Calculated properties

Within SevenNet-0 (machine-learned potential), a neutral Al vacancy (next to 6 Al, 4 Ni and 4 Pt) in Pt3Ni2CuAl6 (space group Cmmm) (24-atom cell, from the pure elements) is found to have a formation energy of 1.02 eV.

A neutral Fe-site vacancy in barium calcium iron oxide Ba<sub>3</sub>CaFe<sub>2</sub>O<sub>9</sub> (space group P-3m1) (supercell size: 30 atoms, reference: pure elements) was studied in GGA-PBEsol, where its formation energy equals 9.93 eV.

A neutral Sn-site vacancy in SnMgC<sub>2</sub>O<sub>6</sub> (space group R-3) (supercell size: 40 atoms, reference: pure elements) was studied in MACE-MPA-0 (machine-learned potential), where its formation energy equals 2.07 eV.

Within PBEsol+D3, a neutral Cs-on-Rb antisite in CsRbCd2P2 (space group P-3m1) (24-atom cell, from the pure elements) (remark: doubtful: it includes the strain energy of another functional's geometry) is found to have a formation energy of -0.13 eV.

Within GGA-PBEsol, a neutral La-on-Ga antisite (9-fold site) in LaPt6Ga4 (space group P-6m2) (33-atom cell, from the pure elements) (remark: doubtful: the cell, or its vacuum, may be too small for this result) is found to have a formation energy of 1.65 eV.

Within mBEEF, a neutral Zn vacancy (site 5 of 7) in MgZn7O8 (space group Cm) (32-atom cell, from the pure elements) (remark: doubtful: it includes the strain energy of another functional's geometry) is found to have a formation energy of 5.70 eV.

Within r²SCAN, a neutral Te-site vacancy in a sheet of ZrTeS<sub>4</sub> (supercell size: 36 atoms, reference: pure elements) is found to have a formation energy of 3.19 eV.

A neutral Ir-site vacancy in intermetallic IrRh<sub>2</sub>NiAl<sub>4</sub> (space group R-3m) (supercell size: 32 atoms, reference: pure elements) was studied in r2SCAN-L (remark: doubtful: it includes the strain energy of another functional's geometry), where its formation energy equals 1.58 eV.